Q: What does RPBE//rev-vdW-DF2 give for NH2 adsorbed on Co/Si-terminated CoSi2(110) (remark: the same calculation in rev-vdW-DF2 missed its lab check)?
A: The formation energy (against NH3(g) and H2(g)) is -0.58 eV.

Task: estimate the optB88-vdW//rev-vdW-DF2 result for Ru(EtCp) adsorbed on Ru/Si-terminated CsCl-type RuSi(110) (remark: the same calculation in rev-vdW-DF2 missed its lab check).
Answer: formation energy (against Ru(s), CH4(g) and H2(g)) 6.21 eV

Q: What does r2SCAN+rVV10//rev-vdW-DF2 give for CH2CNCH2 adsorbed on the Ni/Si-terminated NiSi(111) surface (remark: the same calculation in rev-vdW-DF2 missed its lab check; the surface itself rearranges)?
A: The formation energy (against CH4(g), NH3(g) and H2(g)) is 3.17 eV.

Q: What does r2SCAN+rVV10//rev-vdW-DF2 give for AlH3F adsorbed on the Ru(0001) surface (remark: the same calculation in rev-vdW-DF2 missed its lab check)?
A: The formation energy (against Al(s), HF(g) and H2(g)) is -5.12 eV.

Task: estimate the r2SCAN result for an interstitial N2 molecule in a-InGaZnO of composition In:Ga:Zn = 10:1:1 (void-adjacent site where it sits as molecular N2 in charge state 0, neither N bonded to a metal, E_F at the CBM, relative to N2 gas) (remark: a learned potential made the glass; not checked against measurements; without dispersion; one site in one model).
Answer: formation energy (charge 0) 1.12 eV

Task: estimate the DD-PBE0 result for amorphous gallium zinc oxide (5:1 Ga:Zn) with one O replaced by N (O position with first-shell Ga at 1.83, 1.84, 1.92 Å in the undefected host, E_F at the CB minimum, (1/2)N2 and (1/2)O2 as energy references) (remark: a learned potential made the glass; not checked against measurements, and a related check on crystals missed; a single hole may be bound too weakly; one site in one model).
Answer: formation energy (charge 0) 4.80 eV

Task: estimate the rev-vdW-DF2 result for Ir(C2H4)2 adsorbed on the Ir(211) surface (remark: this method missed its lab check).
Answer: formation energy (against Ir(s), CH4(g) and H2(g)) 1.91 eV

Q: What does HSE06 (relaxed in HSE06) give for oxygen interstitial (O_i) in a-In-Ga-Zn-O with In:Ga:Zn = 1:3:2 (peroxide-type site, coordination in charge state 0: O_a (Ga 1.92 Å, Zn 2.12 Å), O_b (Ga 1.89 Å, Zn 2.00 Å), Fermi level: CBM, reference: ½O2) (remark: a learned potential made the glass; not checked against measurements, and a related check on crystals missed; one site in one model)?
A: The formation energy (charge 0) is 0.93 eV, the formation energy (charge -1) is 0.20 eV and the formation energy (charge -2) is -1.30 eV.

Task: estimate the RPBE//rev-vdW-DF2 result for B* on Mo(110) with 10.7 pre-adsorbed F* per nm² (in-plane cell area 1.12 nm²) (remark: the same calculation in rev-vdW-DF2 missed its lab check on clean surfaces; the layer has a lower arrangement that the search missed).
Answer: formation energy (against BH3(g) and H2(g)) -0.36 eV and change in adsorption energy from the clean surface (positive if weaker) 0.41 eV

Task: estimate the HISS result for a Si vacancy near the interface of HfO2/SiO2 on Si0.75Ge0.25(001) strained to Si (1.7 Å into the Si0.75Ge0.25 from interface 1, the upper (001) face of Si0.75Ge0.25 against SiO2, at a site bonded to 1 Ge + 3 Si, Fermi level at the VBM of Si0.75Ge0.25, against Si) (remark: one site in one model; not checked against measurements).
Answer: formation energy (charge +1) 3.83 eV

Q: What does HISS give for amorphous indium gallium oxide (1:1 In:Ga) with one O replaced by N (at an O site originally bonded to Ga at 1.82 Å, In at 2.03 Å, Ga at 2.11 Å, Fermi level at the conduction band minimum, against ½N2 and ½O2) (remark: a learned potential made the glass; not checked against measurements, and a related check on crystals missed; a single hole may be bound too weakly; one site in one model; includes a lasting rearrangement of the glass)?
A: The formation energy (charge 0) is 4.62 eV.

Q: What does HISS give for an interstitial N2 molecule in a-InGaZnO of composition In:Ga:Zn = 3:1:2 (void-adjacent site where it sits as molecular N2 in charge state 0, one N bonded to Zn at 2.48 Å and the other to no metal, E_F at the CBM, relative to N2 gas) (remark: a learned potential made the glass; not checked against measurements; without dispersion; one site in one model; includes a lasting rearrangement of the glass)?
A: The formation energy (charge 0) is 1.77 eV.

Task: estimate the DD-PBE0 result for amorphous In-Zn-O (In:Zn = 2:1) containing one interstitial O2 molecule (at a site beside a void where it rests at charge 0 as a triplet O2 molecule, with O bonded to Zn at 2.20 Å, and O bonded to Zn at 2.22 Å, Fermi level at the conduction band minimum, against O2 gas) (remark: a learned potential made the glass; not checked against measurements, and a related check on crystals missed; without dispersion; one site in one model; includes a lasting rearrangement of the glass).
Answer: formation energy (charge -1) 0.38 eV

Task: estimate the rev-vdW-DF2 result for cyclo[C(CHC)CHCHCHCH] adsorbed on Rh(111) precovered with 3.0 I per nm² (in-plane cell area 1.01 nm²) (remark: this method missed its lab check on clean surfaces).
Answer: formation energy (against CH4(g) and H2(g)) 6.49 eV and change in adsorption energy from the clean surface (positive if weaker) 0.44 eV

Task: estimate the r2SCAN+rVV10//rev-vdW-DF2 result for SiClOH on the Mo/Si-terminated (110) surface of tetragonal MoSi2 (remark: the same calculation in rev-vdW-DF2 missed its lab check).
Answer: formation energy (against H2O(g), SiH4(g), HCl(g) and H2(g)) -2.61 eV

Q: What does optB88-vdW//rev-vdW-DF2 give for NH2 on the Si-terminated (111) surface of C54-phase TiSi2 (remark: the same calculation in rev-vdW-DF2 missed its lab check)?
A: The formation energy (against NH3(g) and H2(g)) is -0.77 eV.

Q: What does RPBE//rev-vdW-DF2 give for CH2CCH adsorbed on the Al/Sc-terminated Al3Sc(111) surface (remark: the same calculation in rev-vdW-DF2 missed its lab check)?
A: The formation energy (against CH4(g) and H2(g)) is 4.35 eV.

Q: What does HISS give for substitutional N at the O site in amorphous InGaZnO4 quenched at 270 K/ps (O site, d(O–Ga) = 1.90, 2.04 Å and d(O–In) = 2.12, 2.30 Å in the defect-free cell, E_F = E_CBM, chemical potentials from ½N2 and ½O2) (remark: a learned potential made the glass; not checked against measurements, and a related check on crystals missed; one site in one model)?
A: The formation energy (charge +1) is 5.62 eV and the formation energy (charge -1) is 3.84 eV.

Q: What does HISS give for oxygen interstitial (O_i) in a-In-Ga-Zn-O with In:Ga:Zn = 1:4:1 (at a site where it rests at charge 0 as a peroxide ion, with O bonded to Ga at 2.03 Å, Ga at 2.10 Å, and O bonded to Zn at 2.03 Å, In at 2.17 Å, In at 2.25 Å, Fermi level at the conduction band minimum, against ½O2) (remark: a learned potential made the glass; not checked against measurements, and a related check on crystals missed; a single hole may be bound too weakly; one site in one model)?
A: The formation energy (charge -1) is -0.77 eV.

Q: What does optB88-vdW//rev-vdW-DF2 give for CHNCHC adsorbed on the Co/Si-terminated CoSi(100) surface (remark: the same calculation in rev-vdW-DF2 missed its lab check)?
A: The formation energy (against CH4(g), NH3(g) and H2(g)) is 4.44 eV.

Q: What does r2SCAN give for a neutral vacancy on the vanadium sublattice (v_V) in VN (space group #187) (chemical potentials bounded by the elemental phases or spontaneous vacancy formation, competing compounds not considered) (remark: not checked against measurements)?
A: The formation energy (V-rich) is 4.66 eV and the formation energy (N-rich) is 1.95 eV.

Task: estimate the DD-PBE0 result for STHs (O-O peroxide defect, q = +2) in a-In-Ga-O (In/Ga = 3/1) (on atoms within a few Å of an O site at the VBM, initial O–In bond lengths 2.05, 2.14 and 2.19 Å, E_F at the CBM, relative to the pristine film) (remark: a learned potential made the glass; not checked against measurements, and a related check on crystals missed; one site in one model).
Answer: formation energy (charge +2) 2.75 eV

Q: What does optB88-vdW//rev-vdW-DF2 give for Ni(CO) adsorbed on the Al/Ni-terminated NiAl(110) surface (remark: the same calculation in rev-vdW-DF2 missed its lab check)?
A: The formation energy (against Ni(s), CH4(g), H2O(g) and H2(g)) is 1.84 eV.

Q: What does r2SCAN give for interstitial H near the interface of SiO2 on the polar faces of 4H-SiC (0.6 Å into the amorphous SiO2 from interface 1, the Si face, (0001), of 4H-SiC against SiO2, bonded to 1 Si at charge +1, bonded to 1 Si at charge -1, Fermi level at the VBM of 4H-SiC, against H2 molecules) (remark: one site in one model; not checked against measurements)?
A: The formation energy (charge +1) is -1.02 eV, the formation energy (charge 0) is -0.17 eV and the formation energy (charge -1) is 1.70 eV.